First-principles data

| compound | symmetry | case | theory | remark | vacuum work function [eV] |
|---|---|---|---|---|---|
| LaOs2Si2 (100) surface | I4/mmm | slab thickness = 6.3 Å | WC | - | 3.84 |
| Zr2TiSSe5 | Cm | ultrathin sheet, 2-layer-thick film | DFT (LDA) | doubtful | 5.68 |
| SrLa (11-20) surface | P-6m2 | slab thickness = 11.6 Å | DFT-PBEsol | - | 2.59 |
| Hf4SeS3Te4 | P3m1 | sheet, 2 layers | DFT (LDA) | - | 5.09 |
| GaAl7 | R-3m | (11-20) surface, 5.5 Å film | r²SCAN+D3(BJ)-ATM | - | 4.27 |
| ScTaMnCo | P4mm | (110) surface, 6.5 Å film | DFT (r2SCAN) | doubtful | 4.24 |
| MgSc2Ga2 (100) surface | P4/mbm | slab thickness = 10.8 Å | DFT (r2SCAN) | - | 3.56 |
| TaMoSe4 | Cm | ultrathin sheet, 2-layer-thick film | optB88-vdW | - | 5.66 |